Calculated properties

ωB97X-D3(BJ) gives the gas-phase abstraction Ta((CH3)3CN)(N(CH3)2)3 + OH → Ta((CH3)3CN)(CH3NCH2)(N(CH3)2)2 + H2O a Hirshfeld charge q(Ta) in the first product of 0.68 e, a newly formed O–H bond distance in product 2 of 0.96 angstrom, a MBO(O–H) for the new bond in the second product of 1.00 and a Hirshfeld atomic charge of O in the second reaction product of -0.33 e.